MgZnO₂ [P3m1], +3% (0001) biaxial strain
functional: DFT-LDA
m_h* (harmonic average over directions): 0.696 m₀

LaSc5GaN7 [Cm]
functional: DFT-LDA
m_h* (harmonic average over directions): 0.779 m₀

Ca₂Mg₄AsBi₃ [Cm], uniaxially strained by +2.4% along [001]
functional: DFT (PBE)
m_h* (harmonic average over directions): 0.092 m₀
energy relative to the unstrained structure: 3.049 meV atom⁻¹
uniaxial stress σ (positive in tension): 1.422 GPa

Mg₂GeSiN₄ [Pc], uniaxially strained by -0.75% along [010]
functional: DFT (PBE)
m_h* (harmonic average over directions): 1.711 m₀
energy relative to the unstrained structure: 0.471 meV atom⁻¹
uniaxial stress σ (positive in tension): -1.656 GPa

Pb₃ZrTi₂O₉ [Cmmm]
functional: PBEsol+U
m_h* (harmonic average over directions): 0.462 m₀

cadmium metastannate (CdSnO₃) [R32], +0.8% (11-20) biaxial strain
functional: DFT (PBE)
remark: doubtful
m_h* (harmonic average over directions): 1.662 m₀

Sr₂BiNbO₆ [I4/m], at p = 7.5 GPa
functional: mBJ
m_h* (harmonic average over directions): 0.432 m₀

Nb2O5 [Pbam], +1% uniaxial strain along [010], other dimensions held
functional: DFT (PBEsol)
remark: doubtful: two programs disagree under PBEsol
m_h* (harmonic average over directions): 4.406 m₀

ZrSn₃S₈ [R-3m]
functional: DFT (PBE)
m_h* (harmonic average over directions): 1.016 m₀

LaSbSc₂O₆ [R32], at p = 12 GPa
functional: DFT (PBEsol)
m_h* (harmonic average over directions): 1.042 m₀

LiNaTa₂O₆ [P4/mmm]
functional: LAK
remark: doubtful
m_h* (harmonic average over directions): 1.683 m₀

SnZnS₂ [R3m]
functional: GLLB-SC
m_h* (harmonic average over directions): 0.633 m₀

Ga2SeS [P3m1], +3% uniaxial strain along [1-100]
functional: PBE+D3(BJ)
m_h* (harmonic average over directions): 0.270 m₀
energy relative to the unstrained structure: 5.481 meV atom⁻¹
uniaxial stress σ (positive in tension): 2.631 GPa

Ga4TeSe3 [P3m1]
functional: PBE+D3
m_h* (harmonic average over directions): 0.153 m₀

CaB₂PtO₆ [R-3], ε_biax = +1.5% in the (10-10) plane, all other strains zero
functional: DFT (PBE)
remark: doubtful
m_h* (harmonic average over directions): 2.519 m₀

Li₅PS₄Cl₂ [Amm2], ε_biax = +1% in the (001) plane, all other strains zero
functional: DFT (PBEsol)
m_h* (harmonic average over directions): 1.429 m₀
energy relative to the unstrained structure: 0.790 meV atom⁻¹
mean in-plane stress (negative in compression): 0.778 GPa

ScGa₂AlN₄ [P-42m], -0.5% (001) biaxial strain
functional: DFT (PBEsol)
m_h* (harmonic average over directions): 1.579 m₀
energy relative to the unstrained structure: 0.406 meV atom⁻¹
mean in-plane stress (negative in compression): -1.042 GPa

InGaAlP3 [Cm], -0.75% biaxial strain in the (100) plane
functional: DFT (PBE)
m_h* (harmonic average over directions): 0.247 m₀
energy relative to the unstrained structure: 1.264 meV atom⁻¹
mean in-plane stress (negative in compression): -1.153 GPa

hexagonal lithium iodide, -1.5% (0001) biaxial strain
functional: GLLB-SC
m_h* (harmonic average over directions): 1.008 m₀

Ba₂GaTaO₆ [P4/mmm]
functional: PBE+rVV10L
m_h* (harmonic average over directions): 1.432 m₀

Sc₃InN₄ [R-3m], -1% (0001) biaxial strain
functional: DFT (PBEsol)
m_h* (harmonic average over directions): 0.387 m₀
energy relative to the unstrained structure: 3.624 meV atom⁻¹
mean in-plane stress (negative in compression): -4.863 GPa

calcite-type indium(III) borate, -4.5% (10-10) biaxial strain
functional: DFT-LDA
m_h* (harmonic average over directions): 1.308 m₀

Li4ScNbN4 [P2/m], on the lattice of Li4YNbN4
functional: DFT (PBEsol)
m_h* (harmonic average over directions): 0.469 m₀

Ge2HfSnO6 [P4/mmm]
functional: r2SCAN meta-GGA
remark: doubtful
m_h* (harmonic average over directions): 1.601 m₀

AlB₃N₄ [P3m1], -1% (11-20) biaxial strain
functional: DFT (PBE)
remark: doubtful
m_h* (harmonic average over directions): 1.004 m₀

calcium carbodiimide (CaCN₂) [R-3m], +0.5% (0001) biaxial strain
functional: DFT (PBEsol)
m_h* (harmonic average over directions): 0.825 m₀
energy relative to the unstrained structure: 0.290 meV atom⁻¹
mean in-plane stress (negative in compression): 0.570 GPa

SiTeO4 [Cmmm]
functional: r2SCAN meta-GGA
m_h* (harmonic average over directions): 0.516 m₀

InScO₃ [P3m1], +2.4% (11-20) biaxial strain
functional: r2SCAN meta-GGA
remark: doubtful
m_h* (harmonic average over directions): 1.279 m₀

GaAlP₂ [P3m1]
functional: MS2
m_h* (harmonic average over directions): 0.344 m₀

In6P5As [C222], -2.4% biaxial strain in the (001) plane
functional: r2SCAN meta-GGA
m_h* (harmonic average over directions): 0.150 m₀
energy relative to the unstrained structure: 9.112 meV atom⁻¹
mean in-plane stress (negative in compression): -2.364 GPa

GaBP2 [P-4m2]
functional: r2SCAN+D3(BJ)
m_h* (harmonic average over directions): 0.244 m₀
shear modulus (VRH average): 89.00 GPa
modulus of elasticity (Hill average): 215.2 GPa
elastic stiffness constant C11: 245.7 GPa
elastic stiffness constant C12: 35.12 GPa

BiSb₅Te₉, nanosheet, uniaxial strain of +0.5% parallel to the shortest primitive vector
functional: WC
m_h* (harmonic average over directions): 0.682 m₀